Crystal, Symmetry, System, Method, Result
CGe2Si7, "R3m, no. 160", -, PET-OMat-S (machine-learned potential), formation energy per atom 0.24 eV atom⁻¹
Sn4S7Se, R3m, at 3 GPa, PBEsol, "lowest zone-center optical phonon frequency (negative if imaginary) 52.09 cm^-1; lattice thermal conductivity at room temperature, averaged over x, y and z 6.495 W m-1 K-1; phonon thermal conductivity perpendicular to the c-axis at room temperature 6.292 W m-1 K-1; lattice thermal conductivity parallel to c (300 K) 6.901 W m-1 K-1; isotopically pure lattice thermal conductivity κ_pure at room temperature, averaged over x, y and z 6.613 W m-1 K-1"